Compound	Symmetry	Case	Theory	Remark	Result
SrAl4O7	#15	copper on the aluminum site (site 2 of 2), 1 in 16	MACE-MPA-0 (machine-learned potential)	-	energy of substitution 7.17 eV
Mg4SnTe2Se3	#8	-	HSE06 hybrid DFT	-	mean Te–neighbor distance (4 nearest neighbors) 2.829 Å; mean Se–neighbor distance (4 nearest neighbors) 2.667 Å
Sr2Ag2ZrSe5	C2/m	-	HSE06 hybrid DFT	-	crystal density 5.726 g/cm³; average nearest-neighbor distance 2.755 Å; a 13.55 Å; cell parameter along the b axis 4.055 Å; unit-cell edge length c 10.70 Å; β angle of the conventional unit cell 120.1 °
Na2PbCdCl6	#146	-	r2SCAN meta-GGA	-	a 6.990 Å; unit-cell edge length c 18.86 Å
Pt4Pd5Zn4	-	(110) film, about 14 Å thick (on the ordered crystal's own axes), with Ir for the outermost Pt	HSE06 hybrid DFT	-	theoretical electronic band gap 0.00 eV
NbRuP(001) surface	#62	14.3 Å film	HSE06 hybrid DFT	-	vacuum work function 3.92 eV
Ti10Al3Sb3	#189	neutral antimony antisite on the aluminum site, 32-atom cell, from the pure elements	r2SCAN+SOC	-	E_f -0.57 eV
ScPt3Al2	#194	neutral platinum antisite on the scandium site, 48-atom cell	DFT (PBEsol)	-	density of electronic states g(E) within roughly 0.4 eV on either side of the Fermi level 0.314 states/eV per atom
Fe3Co4Ge2	#164	-	r2SCAN meta-GGA	-	mean atomic volume 11.6 A^3/atom
Ba2SrMg(110) surface	#99	12.0 Å film	BEEF-vdW	doubtful: it includes the strain energy of another functional's geometry	γ_surf 0.38 J/m^2
CdSiSb2	-	(110) film, about 9 Å thick (on the ordered crystal's own axes)	HISS	-	theoretical direct band gap 1.002 eV
Ag2ZnF5	#63	-	DFT (PBEsol)	-	density of electronic states g(E) within roughly 0.4 eV on either side of the Fermi level 0.483 states/eV per atom